Computed values

formula  space group  system  functional  remark  result
S substitutionals on Ti sites at the (131) TB in C54 TiSi2  -  2.74 solute atoms per nm², axes named a < b < c  DFT-r2SCAN  the solute changed the boundary's structure  d_min(S-Si) 2.35 angstrom; d_min(S-Ti) 2.38 angstrom; Bader partial charge on the S solute -1.17 e; GB expansion along the plane normal, referenced to the clean GB 0.12 angstrom
RuSi  Pm-3m  S trapped at a vacancy of Ru, sulfur with 6 Si and 2 Ru in its coordination shell  DFT-r2SCAN  -  shortest S-Si interatomic distance 2.17 angstrom; shortest S-Ru interatomic distance 2.48 angstrom; off-center displacement of S from the vacancy at the nearest ideal Ru site 0.77 angstrom
substitutional S on the Mo site at the (112)[1-10] symmetric tilt grain boundary of C11b MoSi2  -  solute coverage 1.22 atoms/nm²  DFT-r2SCAN  -  d_min(S-Si) 2.34 angstrom; d_min(S-Mo) 2.57 angstrom; GB expansion along the plane normal, referenced to the clean GB 0.07 angstrom